formula & case & method & remark & E$_{form}$, charge state -1 [eV] \\
\hline
interstitial F in amorphous In-Zn oxide (In:Zn = 2:1) & at a site where it rests at charge -1 as a fluoride ion, with F bonded to Zn at 2.01 Å, In at 2.24 Å, Fermi level at the conduction band minimum, against ½F2 & HSE06 (relaxed in HSE06) & a learned potential made the glass; not checked against measurements; one site in one model; the glass itself moved as HSE06 relaxed it & -3.34 \\